Ti$_{2}$CN in I4$_{1}$/amd, no. 141, F bound to the N vacancy, F coordinated by 6 Ti / r2SCAN meta-GGA / F LVM energy (lowest of 3 modes, fixed host) 33 meV / energy quantum of the second-highest of the three localised fluorine vibrations with the host held fixed 33 meV / energy of the highest of the three local vibrational modes of F in a frozen host lattice 35 meV
Ni$_{2}$Al$_{3}$ in P$\bar{3}$m1, no. 164, F bound to the Al vacancy, minimum-energy V_Al site, F neighbors: 2 Al, one Ni relocated to give Ni_Al + V_Ni / r2SCAN meta-GGA / F LVM energy (lowest of 3 modes, fixed host) 13 meV / energy quantum of the second-highest of the three localised fluorine vibrations with the host held fixed 35 meV / energy of the highest of the three local vibrational modes of F in a frozen host lattice 57 meV